* fully passivated Ge(100)-2×1 with one OH on each dimer atom along one side of the row and one H on each along the other, band of the Ge-H stretch of GeH bonded to three Ge (3 modes per cell) at the reacting site after the step O-H* + HfCl4 → O-HfCl3* + HCl, supercell cross-section 1.3 nm²: GGA-PBEsol (remark: not checked against measurements; the product may have lower forms) infrared band strength per cell for out-of-plane polarisation 21 km/mol
* hydroxylated monoclinic HfO2(-111) with 2.3 terminal and 2.3 bridging OH/nm², reaction O-H* + O-Hf(NMe2)3* → (O)2Hf(NMe2)2* + HNMe2 (later ligand exchange; following O-H* + Hf(NMe2)4 → O-Hf(NMe2)3* + HNMe2; the grafted Hf is bonded to two O of the surface), periodic surface cell, 1.31 nm²: r2SCAN+rVV10 transition-state interatomic distance of the H–N bond made in the reaction 1.35 Å, R(O-H) in the transition-state geometry, bond broken 1.20 Å, TS bond length of the shorter of the two Hf–N bonds that are cleaved 2.20 Å, transition-state interatomic distance of the Hf–N bond broken in the reaction, larger of two values 3.67 Å, lower bound on the imaginary frequency of the transition state 899 cm^-1
* O vacancy with 2 N in place of 2 O beside it near the interface of amorphous SiO2 on amorphous InGaZnO4, 1.3 Å deep in a-InGaZnO4, measured from interface 1: HISS (remark: one site in one model; shallow levels aren't counted; a nearby site is lower; a lower state of another sort isn't counted; includes a wider rearrangement of the stack) lowest-formation-energy charge state with the Fermi level at the valence band edge of amorphous InGaZnO4 4 e, stable defect charge for the Fermi level at the bottom of the conduction band of amorphous InGaZnO4 0.00 e
* the (32-51) twin boundary in hcp Ru: GGA-PBEsol (remark: not checked against measurements) work of separation 5.57 J/m²
* amorphous SiO2 with 4.1×10¹⁴ OH/cm², reaction O-[C4H12NSi]* + HfCp(NMe2)3 → O-Hf(C5H5)(NMe2)2* + [C4H12NSi]NMe2 (HfCp(NMe2)3 = (cyclopentadienyl)tris(dimethylamido)hafnium) at a full inhibitor layer of bis(dimethylamino)dimethylsilane (bound by SiMe2(NMe2)2 + H* → SiC4H12N* + C2H7N; 2.1 per nm²), simulation cell cross-section 1.45 nm²: HSE06-D3(BJ)//r2SCAN+rVV10 (remark: not checked against measurements; one patch of a glass that a learned potential made; the slab has a lower form) E(adsorbed products) − E(separated reactants) 0.70 eV, ΔE, separated reactants → separated products -0.42 eV
* a-InGaZnO4 (cooling rate 270 K/ps), Ga atom (neighbours O at 1.84, 1.86, 1.87 and 1.88 Å; nearest metal Zn at 2.97 Å; 4.47 Å from the defect) at an O vacancy (charge +1; the missing O was bonded to 1 Ga and 2 Zn; nearest metals Ga at 1.6 Å, Zn at 2.0 Å, Zn at 2.4 Å, Ga at 2.7 Å and Ga at 2.7 Å): LAK on r2SCAN geometries (remark: a learned potential made the glass; this form is never the stable one in HSE06) s-orbital spin population in the atom's PAW sphere 0.004 electrons, p spin population ρp inside the atom's PAW sphere 0.004 electrons, d-projected spin population within the atomic PAW sphere 0.001 electrons
* gaseous GaMe2(nPr), name: dimethyl(propyl)gallium: ωB97M-V//ωB97X-D3(BJ) (remark: not checked against measurements) IE_ad 8.04 eV
* free pair of neutral magnesium and calcium atoms, lowest-energy state found, zero impact parameter, as a function of c.m. collision energy: scalar-relativistic PBE0 (remark: not checked against measurements) minimum approach distance at an energy of 1000 eV 0.4175 Å, minimum approach distance at an energy of 3000 eV 0.2554 Å
* gaseous MoOClI, name: chloroiodooxomolybdenum: PBE0-D3(BJ)//ωB97X-D3(BJ) (remark: not checked against measurements) vertical IP 9.03 eV, IE_ad 8.88 eV, AEA 2.08 eV
* orthorhombic Au1 In1 Sr1 in Pnma, No. 62, r2SCAN-optimized geometry with lattice parameters b < a < c: PBEsol + Boltzmann transport with a constant mean free path (remark: the same calculation in r2SCAN missed its lab check; the mean Hall coefficient's sign depends on the scattering that is assumed) weak-field ordinary Hall coefficient at 295 K with the magnetic field along the a axis -0.816 ×10⁻¹⁰ m³/C, normal Hall coefficient at 295 K (low field along b, negative for n-type conduction) -2.51 ×10⁻¹⁰ m³/C, ordinary Hall coefficient R0 in the low-field limit (T = 295 K, H ∥ c, negative for electrons) 1.09 ×10⁻¹⁰ m³/C, direction-averaged initial slope dρ_H/dB of the ordinary Hall resistivity at 295 K (negative if electron-like) -0.744 ×10⁻¹⁰ m³/C
* Br/Si(100)-(2×1) with Br-Si-Si-Br dimers, etch step (*Si)2(*SiBr)SiBr + HF(g) → (*Si)2(*SiBr)SiF + HBr(g) (HF replacing Br), supercell cross-section 1.18 nm²: r2SCAN+rVV10 zero-point energy correction to the barrier relative to the adsorbed reactant -0.11 eV, vibrational zero-point correction to the saddle-point energy relative to the infinitely separated reactants -0.07 eV, ΔZPE for reactant adsorption 0.05 eV, vibrational zero-point energy of the separated products relative to that of the separated reactants -0.04 eV
* dissociation of adsorbed Rh(CH2CHCH2) into Rh* and CH2CHCH2* on Rh(111): optB88-vdW//rev-vdW-DF2 (remark: this method puts whole depositions too far uphill) ΔE of reaction with adsorbates at infinite separation 0.17 eV
* a-In-Zn-O (cation ratio In:Zn = 1:1), O atom (bonded to 3 In and 1 Zn; 3.28 Å from the defect) at an O vacancy (charge +2; the missing O was bonded to 3 In and 1 Zn; nearest metals In at 2.1 Å, Zn at 2.5 Å, In at 2.6 Å, In at 2.6 Å and In at 3.5 Å): r2SCAN meta-GGA (remark: such values missed their lab check; a learned potential made the glass; includes a lasting rearrangement of the glass) C_Q(¹⁷O) 2.75 MHz, quadrupolar asymmetry parameter ηQ 0.41
* In-Ga-Zn oxide (amorphous, 2:1:2 metal atomic ratio), H atom (of a hydroxyl; nearest O at 0.985 and 1.74 Å; its O has In at 2.08 Å (which has 4 O), In at 2.15 Å (6 O)) at interstitial H (charge +1; as a hydroxyl; nearest metals Ga at 2.4 Å, In at 2.4 Å, In at 2.7 Å, Zn at 2.8 Å and Zn at 3.0 Å): LAK on r2SCAN geometries (remark: such values missed their lab check, which had only other elements; a learned potential made the glass) C_Q(²H) 0.231 MHz, quadrupolar asymmetry parameter ηQ 0.07
* amorphous Al2O3 with 7.2 OH per nm², tricarbonyl(cycloheptatriene)molybdenum adsorbed on a full inhibitor layer of bis(dimethylamino)dimethylsilane (bound by SiMe2(NMe2)2 + H* → SiC4H12N* + C2H7N; 1.8 per nm²), 1.11 nm² cell: r2SCAN+rVV10 (remark: one patch of a glass that a learned potential made; the slab has a lower form) nearest-neighbor distance from the molecule's H to surface O 2.31 Å, Δz of the precursor's Mo from the undisturbed layer's top heavy atom, positive above it 2.5 Å, net Bader charge of the adsorbed molecule -0.02 e
* SiF2* → SiF* + F* step on the Ni-terminated δ-Ni2Si(100) slab (axes b < a < c): RPBE//rev-vdW-DF2 forward activation barrier from the adsorbed reactant 1.00 eV, ETS relative to the gas-phase reactant -0.76 eV
* CO2 adsorbed on TiN(111) terminated by a complete O layer on the sites of the next N layer, molecularly adsorbed at 1.08 per nm²: r2SCAN+rVV10 (remark: not checked against measurements; an idealized termination) adsorption energy, negative when adsorption is favourable -0.21 eV
* In-Ga-Zn oxide (amorphous, 1:3:2 metal atomic ratio), O atom (bonded to 2 In, 1 Ga and 1 Zn; 3.15 Å from the defect) at interstitial H (charge -1; as a hydroxyl; nearest metals Zn at 2.5 Å, In at 2.7 Å, Ga at 2.8 Å, In at 2.8 Å and In at 3.0 Å): r2SCAN meta-GGA (remark: such values missed their lab check; a learned potential made the glass; metals trap two of the electrons, and in HSE06 such forms are almost never as stable as charge +1; includes a lasting rearrangement of the glass) C_Q(¹⁷O) 3.64 MHz, quadrupolar asymmetry parameter ηQ 0.60
* α-Ga2O3, Ga-site Au: DD-RSH-CAM minimum Au–O interatomic distance in charge state -1 2.08 Å, displacement of Au from the lattice site in charge state -1 0.17 Å, minimum Au–O interatomic distance in charge state -2 2.13 Å, displacement of Au from the lattice site in charge state -2 0.67 Å
* the gas-phase dissociative ionization e⁻ + In(O2CH)2 → In(O2CH)⁺ + O2CH + 2 e⁻: CCSD(T)//ωB97X-D3(BJ) (remark: not checked against measurements) thermochemical threshold at 0 K 11.43 eV
* gas-phase silylation reaction VOCl3 + SiH4 → VO(SiH3)Cl2 + HCl: transition-state theory with Eckart tunneling on PW6B95-D3(BJ)//ωB97X-D3(BJ) (remark: not checked against measurements) base-10 logarithm of the limiting high-pressure rate constant k∞ in cm³ molecule⁻¹ s⁻¹ at 100 °C -34.3, base-10 logarithm of the limiting high-pressure rate constant k∞ in cm³ molecule⁻¹ s⁻¹ at 200 °C -29.7, base-10 logarithm of the limiting high-pressure rate constant k∞ in cm³ molecule⁻¹ s⁻¹ at 300 °C -26.6, base-10 logarithm of the limiting high-pressure rate constant k∞ in cm³ molecule⁻¹ s⁻¹ at 400 °C -24.5
* reactant complex of the gas-phase protolysis WH2Cp2 + HCOOH → WH(HCOO)Cp2 + H2, singlet state: r2SCAN-D4//ωB97X-D3(BJ) (remark: not checked against measurements) enthalpy minus the summed enthalpies of the isolated reactants, all at 298 K -40.4 kJ mol⁻¹
* Al substituting for Sc at the asymmetric 35.4° grain boundary (1 -4 1)/(-11 -4 5) (Σ27) in L12 Al3Sc, lowest arrangement found, 1.88 antisite atoms per nm²: PBEsol + Landauer transport (remark: the same calculation in r2SCAN missed its lab check on pure metals' clean boundaries; includes any change in the boundary's own structure) additional specific resistance due to the solute -0.059 fΩ m²
* orthorhombic B2 Co1 Mo2 in Immm, No. 71, no grain boundaries, completely diffuse surface scattering, orientation average: r2SCAN + a Boltzmann size-effect model (remark: not checked against measurements; its bulk resistivity comes from a calculation that missed its lab check) square-wire resistivity at 295 K and 5 nm linewidth 42.5 uOhm cm, square-wire resistivity at 295 K and 10 nm linewidth 31.4 uOhm cm, square-wire resistivity at 295 K and 20 nm linewidth 26.0 uOhm cm, square-wire resistivity at 295 K and 50 nm linewidth 22.9 uOhm cm
* substitutional nitrogen impurity (N_O) in amorphous In-Ga-Zn-O of composition In:Ga:Zn = 5:1:3, fourfold O site in the pristine host, with Zn at 2.10 Å and In at 2.10, 2.12 and 2.33 Å: HSE06 (relaxed in HSE06) (remark: a learned potential made the glass; not checked against measurements, and a related check on crystals missed; the RPA puts such levels lower in energy; one site in one model) charge-state transition level (1-/1+) under the CBM 0.98 eV
* layered hexagonal (held flat) ZnO with Mg on 66.7% of the cation sites, stress-free, one quasi-random Mg32Zn16O48 cell: r2SCAN+rVV10 (remark: the same calculation in HSE06 missed its lab check) theoretical E_gap (counting any defect levels) 2.51 eV
* AlN, layered hexagonal, buckling suppressed by constraint, Y dopant on 33.3% of cation sites, fully relaxed, single Al32Y16N48 SQS: r2SCAN meta-GGA (remark: not checked against measurements) total energy difference with respect to the wurtzite phase 214.2 meV per formula unit
* the aqueous cleavage of the Si-H bond of Si(GeH3)(OH)2-H (a cluster model of SiGe) by F⁻, 3 further explicit waters, etchant at 1 mol/L, associative path: ωB97M-V/C-PCM//B3LYP-D4 (remark: this method missed its lab check; the change with temperature is unreliable) log10(k_Eyring/s⁻¹) per bond at 80 °C with 1 mol/L etchant 2.5
* threefold-coordinated N with a dangling bond (bonded to three Ga) near SiO2/GaN interfaces on polar GaN faces, 1.0 Å into the GaN from interface 2, the N face, (000-1), of GaN against SiO2, total charge 0, reaction: N• + H2 → N-H + H: r2SCAN+rVV10 + transition-state theory with a kT/h prefactor (remark: one path at one site in one model; the reactants have a lower arrangement; not checked against measurements) log10 of the ZPE-corrected forward rate constant in s⁻¹ at 125 °C 9.4, log10 of the ZPE-corrected forward rate constant in s⁻¹ at 400 °C 11.1
* layered hexagonal (held flat) ZnO with Cd on 25% of the cation sites, stress-free, one quasi-random Zn36Cd12O48 cell: r2SCAN+rVV10 volume per cation 24.29 Å3, axial ratio c/a 1.297
* an O vacancy near the interface of Hf0.5Zr0.5O2/SiO2 on Si(001), 2.6 Å into the amorphous SiO2 from interface 3, the second interface of SiO2 with Hf0.5Zr0.5O2, at a site bonded to 1 Hf + 1 Si: HSE06 hybrid DFT (remark: one site in one model; this method missed its lab check) effective correlation energy U for defect charge q = +1 0.02 eV
* gaseous Mn(O2CH)2, name: bis(formato)manganese: ωB97M-V without VV10//ωB97X-D3(BJ) (remark: not checked against measurements) orientationally averaged static electronic polarizability 8.44 Å3